Computed values

## amorphous multicomponent oxide with In, Ga and Zn cations in a mole ratio of 2:1:3, O atom (neighbours Ga at 1.87 Å (which has 4 O), Zn at 2.00 Å (4 O), Zn at 2.01 Å (4 O), In at 2.23 Å (3 O); 3.14 Å from the defect) at an O vacancy holding one H (charge -1; as H on metal; the missing O was bonded to 2 In and 2 Zn; nearest metals Zn at 1.8 Å, Zn at 1.9 Å, In at 2.4 Å, In at 3.1 Å and Zn at 3.5 Å)
LAK on r2SCAN geometries results
remark: such values missed their lab check; a learned potential made the glass; the structure isn't a minimum in HSE06; it may ionize in a larger cell; metals trap two of the electrons, and in HSE06 such forms are almost never as stable as charge +1
C_Q (e²qQ/h) of ¹⁷O: -2.18 MHz
quadrupolar asymmetry parameter ηQ: 0.56

## amorphous In-Ga mixed oxide with a molar In-to-Ga ratio of 1:5, O atom (bonded to 1 In and 2 Ga at 1.83 to 2.15 Å), melt-quench model no. 6, without defects
HSE06 on r2SCAN geometries results
remark: such values missed their lab check; a learned potential made the glass
C_Q (e²qQ/h) of ¹⁷O: 5.53 MHz

## amorphous Ga-Zn mixed oxide with a molar Ga-to-Zn ratio of 5:1, O atom (bonded to 3 Ga; 2.40 Å from the defect) at an O vacancy (charge +2; the missing O was bonded to 3 Ga; nearest metals Ga at 1.9 Å, Ga at 2.6 Å, Ga at 2.8 Å, Ga at 3.0 Å and Ga at 3.0 Å)
HSE06 on r2SCAN geometries results
remark: such values missed their lab check; a learned potential made the glass; includes a lasting rearrangement of the glass
C_Q (e²qQ/h) of ¹⁷O: 3.93 MHz

## amorphous In-Ga-Zn oxide (In:Ga:Zn = 4:1:1), O atom (bonded to 3 In and 1 Zn; 3.18 Å from the defect) at interstitial H (charge -1; as a hydroxyl; nearest metals In at 2.6 Å, In at 2.7 Å, In at 2.7 Å, In at 3.0 Å and In at 3.1 Å)
HSE06 on r2SCAN geometries results
remark: such values missed their lab check; a learned potential made the glass; it may ionize in a larger cell; metals trap two of the electrons, and in HSE06 such forms are almost never as stable as charge +1
C_Q (e²qQ/h) of ¹⁷O: 2.61 MHz

## amorphous In-Ga mixed oxide with a molar In-to-Ga ratio of 1:1, O atom (bonded to 2 In and 2 Ga; 3.94 Å from the defect) at interstitial H (charge +1; as a hydroxyl; nearest metals Ga at 2.5 Å, In at 2.6 Å, Ga at 2.6 Å, Ga at 2.7 Å and In at 2.8 Å)
LAK on r2SCAN geometries results
remark: such values missed their lab check; a learned potential made the glass; includes a lasting rearrangement of the glass
C_Q (e²qQ/h) of ¹⁷O: -2.99 MHz

## glassy Ga2O3, O atom (bonded to 3 Ga; 3.32 Å from the defect) at an O vacancy (charge +2; the missing O was bonded to 3 Ga; nearest metals Ga at 1.7 Å, Ga at 2.0 Å, Ga at 2.8 Å, Ga at 3.3 Å and Ga at 3.3 Å)
DFT (r2SCAN) results
remark: such values missed their lab check; a learned potential made the glass; includes a lasting rearrangement of the glass
C_Q (e²qQ/h) of ¹⁷O: 5.25 MHz
quadrupolar asymmetry parameter ηQ: 0.30

## amorphous In-Zn mixed oxide with a molar In-to-Zn ratio of 5:1, O atom (bonded to 3 In at 2.08 to 2.14 Å), melt-quench model no. 5, without defects
HSE06 on r2SCAN geometries results
remark: such values missed their lab check; a learned potential made the glass; the sign means little, as η is near 1
C_Q (e²qQ/h) of ¹⁷O: 4.54 MHz

## amorphous In-Ga mixed oxide with a molar In-to-Ga ratio of 1:2, O atom (bonded to 1 In and 2 Ga; 3.69 Å from the defect) at interstitial H (charge -1; as a hydroxyl; nearest metals Ga at 2.4 Å, Ga at 2.5 Å, Ga at 2.7 Å, Ga at 2.8 Å and In at 3.2 Å)
DFT (r2SCAN) results
remark: such values missed their lab check; a learned potential made the glass; it may ionize in a larger cell; metals trap two of the electrons, and in HSE06 such forms are almost never as stable as charge +1
C_Q (e²qQ/h) of ¹⁷O: 5.76 MHz
quadrupolar asymmetry parameter ηQ: 0.40